First-principles data

With DFT (PBEsol), we obtain for HfO2 (Fm-3m, cubic) (in the unit cell of NpO2) a K0 of 117 GPa. As measured, unstrained HfO2 (PbCl2 type, Pnma) has a bulk modulus of 340 GPa. Calculations on Cu5Au2Al (I4/mmm, tetragonal) (in the unit cell of Cu5Zn2Al) with MACE-MPA-0 (machine-learned potential) yield a K0 of 202 GPa. With MACE-MPA-0 (machine-learned potential), we obtain for Sc2FeZn4Ge2 (I4/mmm, tetragonal) a K0 of 92 GPa. Calculations on Ag9NTe3 (Pm-3m, cubic) with DFT (PBEsol) yield a K0 of 80 GPa. With DFT (PBEsol), we obtain for Mo4Ru5Ag (C2/m, monoclinic) a K0 of 277 GPa. Calculations on Co2AuCuSn4 (P-3m1, trigonal) with DFT (PBEsol) yield a K0 of 118 GPa. With DFT (PBEsol), we obtain for RbNa2Bi (Cmcm, orthorhombic) a K0 of 9 GPa. With DFT (PBEsol), we obtain for NaRhSe2 (R-3m, rhombohedral) a K0 of 58 GPa.